{"compound": "NiSn2", "space_group": "No. 225", "method": "HISS", "remark": "doubtful", "near-Fermi-level density of states (DOS, window half-width ≈ 0.4 eV) [states/eV per atom]": 0.258}
{"compound": "Ca2PbBr6", "space_group": "P-31m", "system": "(10-10) surface, 18.9 Å film", "method": "HSE06", "E_surf [J/m2]": 0.31}
{"compound": "Co3Si", "space_group": "No. 194", "system": "Pb_Co center, 1 in 18", "method": "MACE-MPA-0 (machine-learned potential)", "substitutional energy [eV]": 3.40}
{"compound": "BaCu2Sb2", "space_group": "P4/nmm", "system": "(100) surface, 4.6 Å film", "method": "LDA", "remark": "doubtful: it includes the strain energy of another functional's geometry", "E_surf [J/m2]": 0.75}
{"compound": "YAuBi2", "system": "(101)-cut slab, about 8 Å thick ({112} on the underlying tetragonal axes), with P for the outermost Bi", "method": "HSE06", "work function Φ [eV]": 4.16}
{"compound": "La3Pd2NiSn3", "space_group": "No. 189", "method": "SevenNet-0 (machine-learned potential)", "volume per atom [A^3/atom]": 23.6}
{"compound": "Fe7Ir", "space_group": "No. 139", "system": "Fe_Ir⁰ center, 32-atom cell", "method": "PBEsol", "average outward breathing displacement of the defect's nearest neighbours [Å]": -0.051, "maximum change in position of a host atom [Å]": 0.052}
{"compound": "RaAg2SnS4", "space_group": "No. 23", "method": "HSE06", "unit-cell edge length a [Å]": 6.825, "b-axis lattice constant [Å]": 7.418, "lattice parameter c [Å]": 8.421, "ρ [g/cm³]": 5.365, "average distance from each atom to its closest neighbor [Å]": 2.538, "shortest interatomic contact [Å]": 2.401}
{"compound": "TaIrZn2", "space_group": "F-43m", "system": "Ni substituting for Zn (next to 4 Ir and 4 Zn), 1 in 16", "method": "LDA", "remark": "doubtful: it includes the strain energy of another functional's geometry", "substitutional energy [eV]": 0.81}
{"compound": "MgHgS2", "system": "(010)-cut slab, about 9 Å thick (on the ordered crystal's own axes), with Cd for the outermost Hg", "method": "PBEsol+U", "calculated minimum direct band gap [eV]": 1.484}
{"compound": "Rb2IrClBr5", "space_group": "No. 107", "method": "PBEsol", "calculated band-gap energy [eV]": 0.00}
{"compound": "La2GaTe", "space_group": "No. 166", "method": "r²SCAN+SOC", "calculated band-gap energy [eV]": 0.00}
{"compound": "PdHF6", "space_group": "No. 12", "method": "r²SCAN+D3(BJ)", "near-Fermi-level density of states (DOS, window half-width ≈ 0.4 eV) [states/eV per atom]": 0.650}
{"compound": "LiBaGaP2", "space_group": "No. 12", "system": "(100) surface plane, 5.4 Å film", "method": "HSE06", "average distance from each atom to its closest neighbor [Å]": 2.499, "distance between the top and bottom atomic planes of the slab [Å]": 3.427, "shortest interatomic contact [Å]": 2.242}
{"compound": "Cr2Al3", "space_group": "No. 213", "system": "(110) surface plane, 9.1 Å film", "method": "PET-OMat-S (machine-learned potential)", "E_surf [J/m2]": 1.92}
{"compound": "HfZrN2", "space_group": "No. 194", "method": "HSE06", "near-Fermi-level density of states (DOS, window half-width ≈ 0.2 eV) [states/eV per atom]": 0.050}